Calculated properties

1. BiMgO3 in R3: r2SCAN excess energy of the non-polar reference phase over the polar crystal 67.4 meV per atom
2. SnTaNbO6 in Cm, holes: HSE06 with spin–orbit coupling 900 K Seebeck coefficient when doped to 1e+18 carriers per cubic centimeter 790 uV/K, 900 K Seebeck coefficient when doped to 1e+19 carriers per cubic centimeter 592 uV/K, 900 K Seebeck coefficient when doped to 1e+20 carriers per cubic centimeter 393 uV/K, 900 K Seebeck coefficient when doped to 1e+21 carriers per cubic centimeter 197 uV/K
3. MoSeS in P-3m1: r2SCAN with spin–orbit coupling (remark: The undoped crystal's own electrons and holes change the coefficient by 10 μV/K or more up to 10¹⁹ per cm³ at 900 K, and the second set's often at heavier doping and lower temperature too. Those values hang on the gap, and on giving electrons and holes the same relaxation time. r2SCAN usually makes a gap too narrow. HSE06 gives these bands a gap of 1.26 eV) intrinsic electrical conductivity in the a direction divided by the relaxation time at 600 K 0.0031 ×10¹⁸ per Ω m s, intrinsic electrical conductivity in the a direction divided by the relaxation time at 900 K 0.086 ×10¹⁸ per Ω m s, conductivity-to-relaxation-time ratio (undoped, c direction, 600 K) 0.0015 ×10¹⁸ per Ω m s, conductivity-to-relaxation-time ratio (undoped, c direction, 900 K) 0.033 ×10¹⁸ per Ω m s
4. ZnAlPS in R3m, calculated at 600 K: r2SCAN κL along a in a single 100 nm grain 6.2 W m⁻¹ K⁻¹, κL ∥ b (within one 100 nm grain) 6.2 W m⁻¹ K⁻¹, lattice thermal conductivity along the c axis within a single 100 nm grain 3.8 W m⁻¹ K⁻¹